Computed values

MnPtAl [P63/mmc, #194]; Meep, on r2SCAN; wire-grid extinction ratio at 365 nm 23.1 dB; wire-grid transmittance at 365 nm 65 %
Zr4Al2S [C2/m, #12]; r2SCAN+rVV10; shear modulus 58 GPa; Young's modulus 150 GPa
V3B2 [P4/mbm]; r2SCAN; resistivity times mean free path 14.1 10⁻¹⁶ Ω m²; resistivity times mean free path, along the best axis 10.7 10⁻¹⁶ Ω m²; resistivity times mean free path, along the worst axis 16.7 10⁻¹⁶ Ω m²; spin polarisation of the current, negative for the minority spin 0.00 %
CaZn2N2 [P-3m1, #164]; ensemble Monte Carlo (on r2SCAN's valleys corrected by HSE06); fall of the electrons' velocity between the field of its maximum and twice that field 42 %; maximum drift velocity of electrons 2.66 10⁷ cm/s; field at which electrons reach 90% of their maximum velocity 110 kV/cm; electron mobility along the field by Monte Carlo 770 cm²/(V s); field at the electrons' peak velocity 150 kV/cm; mean energy of electrons at 100 kV/cm 0.140 eV
Ca2Ho3Se6 [C2/m]; r2SCAN+rVV10; least plasma energy over polarisations 2.66 eV; ratio of the second-greatest to the greatest of the three principal plasma energies 0.99; share of sunlight that a flat surface absorbs 73 %; transmittance of daylight through a film 10 nm thick 91 %; plasmonic quality −ε1/ε2 at 633 nm 0.00; reflectance at 633 nm 13 %
CuTi2O2(PO4)2 [P21/c, #14]; r2SCANh; volume 11.7 Å³/atom
CuNiMnO4 [Imma, #74]; r2SCANh; volume 10.0 Å³/atom
ScAgGe [P-62m]; Meep, on r2SCAN; wire-grid extinction ratio at 365 nm 28.8 dB; wire-grid transmittance at 365 nm 66 %
ordered CdTe0.75Se0.25 [Pmm2, #25]; r2SCAN+rVV10; density 5.74 g/cm³; energy above competing phases 8 meV/atom; cohesive energy 2.50 eV/atom
orthorhombic BeSiN2; strained cells' stresses (r2SCAN); longitudinal modulus, as AMSET was given it 484 GPa
fluorite-type CoSi2; PBEsol; bulk modulus 196 GPa; vs measured: CoSi2 (Fm-3m): bulk modulus 158 GPa (298 K, 660 Å film on Si(100), from fitted C11 and C12, Brillouin scattering)
LiAgGa [P63/mmc, #194]; r2SCAN; density 6.25 g/cm³; energy above competing phases 53 meV/atom; cohesive energy 2.63 eV/atom; states at Fermi level 0.27 per eV per atom
Mn4H7 [P21/m, #11]; r2SCAN+rVV10; formation energy -0.09 eV/atom
TlTeS [P1], (010) surface; r2SCAN; surface energy 0.18 J/m2
PdSbAs [Pmn21, #31]; r2SCAN+rVV10; net magnetic moment 0.00 μB/atom
YRh2Si [P63/mmc, #194]; r2SCAN, for the best-conducting or the mean polarisation; energy of the lowest plasmon for the best-conducting or the mean polarisation 18.47 eV
CuPt-type In0.5Ga0.5P; HSE06; electronic permittivity 9.14; lowest optical vibration at Γ 69 cm⁻¹; highest vibration at Γ, with the longitudinal shift 385 cm⁻¹
Sm2Dy3Ge4 [P21/c, #14]; r2SCAN; phonon-limited resistivity at 300 K 179.8 μΩ cm
CaGa2H2(10-11) slab [P-3m1, #164]; r2SCAN+rVV10; surface energy 0.98 J/m2
Zr4N5(001) slab [C2/m, #12]; r2SCAN; work function 3.36 eV
YMoN3(010) slab [Pna21, #33]; r2SCAN+rVV10; surface energy 1.66 J/m2
Ge4Te3Se [R3m]; r2SCAN+rVV10; lattice thermal conductivity along a at 300 K by the Boltzmann equation in r2SCAN 2.52 W/(m K); lattice thermal conductivity along b at 300 K by the Boltzmann equation in r2SCAN 2.52 W/(m K); lattice thermal conductivity along c at 300 K by the Boltzmann equation in r2SCAN 1.97 W/(m K); free path beyond which half of the heat is carried at 300 K by the Boltzmann equation in r2SCAN 8.8 nm; mean lattice thermal conductivity with one isotope of each element at 300 K by the Boltzmann equation in r2SCAN 2.38 W/(m K); share of the heat-carrying phonons' scattering that is by four-phonon collisions at 300 K by the Boltzmann equation in r2SCAN 11.1 %
Ba3Ga4O9 [P-1, #2]; r2SCAN0; net magnetic moment 0.00 μB/atom
rhombohedral GeSe [R3m], (01-12) surface; r2SCAN+D4; surface energy 0.32 J/m2